Ca-Ir-Au compound CaIrAu (Imma) by DFT (r2SCAN) => elastic Debye temperature 250.6 K
yttrium iridium germanide Y2IrGe (P2_1/m) by DFT-PBEsol => elastic Debye temperature 228.7 K
BaTiS4 (C2/c) by DFT-PBEsol => elastic Debye temperature 219.9 K
Ti-Mo-Fe compound Ti2MoFe (P4/mmm) by DFT (r2SCAN) => elastic Debye temperature 416.4 K